[HSE06] MnSeTe in #156, 2D sheet, 3 layers: density of states within about 0.2 eV of the Fermi level = 0.342 states/eV per atom, spin polarisation near the Fermi level = 72.15 %, largest spin moment on one atom = 3.958 μB
[r2SCAN] (001) Sc₆Ag₅Sn surface in #71, 14.4 Å film: density of states within about 0.2 eV of the Fermi level = 0.845 states/eV per atom
[r2SCAN+SOC] (112̄0) IrPd₂Sn₄ surface in #166, 10.5 Å film: density of states within about 0.2 eV of the Fermi level = 0.436 states/eV per atom
[PBEsol] (010) Sr₂CaAu surface in #62, 15.5 Å film: density of states within about 0.2 eV of the Fermi level = 0.916 states/eV per atom
[r2SCAN] Ru₂Ni₂Cu₃ in #160: density of states within about 0.2 eV of the Fermi level = 0.948 states/eV per atom
[HISS] (112̄0) BaAgZn₂ surface in #160, 6.7 Å film: density of states within about 0.2 eV of the Fermi level = 0.410 states/eV per atom
[vdW-DF] Y₅RhAu₄ in #123: density of states within about 0.2 eV of the Fermi level = 0.641 states/eV per atom
[TASK] (112̄0) La₂PdCuGe₂ surface in #187, 8.6 Å film: density of states within about 0.2 eV of the Fermi level = 0.739 states/eV per atom
[HSE06] TaH2, (111) film, about 10 Å thick, with O for the outermost H (remark: doubtful: the average over energy may be far from the value at the Fermi level itself, and can even change the other way): density of states within about 0.2 eV of the Fermi level = 0.389 states/eV per atom
[PBEsol] BaAgF6 in C2/m: density of states within about 0.2 eV of the Fermi level = 0.441 states/eV per atom, shear modulus (Hill average) = 16.94 GPa, Young's modulus (Hill average) = 45.41 GPa, Poisson's ratio (Hill average) = 0.340, longitudinal speed of sound in a polycrystal = 3.720 km/s, transverse speed of sound in a polycrystal = 1.830 km/s
[r2SCAN+D3(BJ)-ATM] (010) Y₆GaTe₅ surface in #12, 12.8 Å film: density of states within about 0.2 eV of the Fermi level = 0.595 states/eV per atom
[PBEsol] (101) Mg₅Zr₄ surface in #139, 7.6 Å film: density of states within about 0.2 eV of the Fermi level = 1.121 states/eV per atom
[BEEF-vdW] Mg₂Ir₃Sb, slab cut parallel to the (101̄0) plane, about 8 Å thick (on the ordered crystal's own axes), with Zn for the outermost Mg: density of states within about 0.2 eV of the Fermi level = 0.628 states/eV per atom
[r2SCAN] (112̄0) ZrAuGa surface in #187, 6.5 Å film: density of states within about 0.2 eV of the Fermi level = 0.726 states/eV per atom
[MS0] CaRh₂GeP in #107: density of states within about 0.2 eV of the Fermi level = 0.414 states/eV per atom
[HSE06] NiHfAs2 in P4/nmm: density of states within about 0.2 eV of the Fermi level = 0.253 states/eV per atom
[HSE06] (112̄0) Y₃AsS₂ surface in #164, 3.9 Å film (remark: doubtful): density of states within about 0.2 eV of the Fermi level = 0.540 states/eV per atom
[r2SCAN] UPtGe in Imm2: density of states within about 0.2 eV of the Fermi level = 0.860 states/eV per atom, spin polarisation near the Fermi level = 39.23 %, largest spin moment on one atom = 2.269 μB
[HSE06] Pt4NiCu4, (001) film, about 7 Å thick (on the ordered crystal's own axes): density of states within about 0.2 eV of the Fermi level = 0.468 states/eV per atom
[LDA] YIr₄Ga₆, slab cut parallel to the (001) plane, about 9 Å thick (on the ordered crystal's own axes): density of states within about 0.2 eV of the Fermi level = 0.530 states/eV per atom
[mBEEF] Pd₇SnGe₂ in #139: density of states within about 0.2 eV of the Fermi level = 0.348 states/eV per atom
[HSE06] (110) Co₂ZnAl₃ surface in #123, 6.1 Å film: density of states within about 0.2 eV of the Fermi level = 0.233 states/eV per atom, largest spin moment on one atom = 1.594 μB
[SOGGA] BaSrCuGe, slab cut parallel to the (112̄0) plane, about 9 Å thick (on the ordered crystal's own axes): density of states within about 0.2 eV of the Fermi level = 0.753 states/eV per atom
[BEEF-vdW] (100) NbNi₈ surface in #139, 15.0 Å film: density of states within about 0.2 eV of the Fermi level = 1.322 states/eV per atom, spin polarisation near the Fermi level = -46.85 %, largest spin moment on one atom = 0.593 μB